1. silicon (111) surface, initially bare with a (2×2) adatom and rest-atom structure, with 5.2 × 10¹⁴ H atoms/cm² adsorbed, removal of one surface atom as SiH(g), 1.53 nm² surface cell: rev-vdW-DF2//r²SCAN+rVV10 (remark: not checked against measurements; a rebuilt layer, which a real surface needn't reach; an upper bound) lowest removal energy found among the sites, with any ligands supplied by the surface 4.80 eV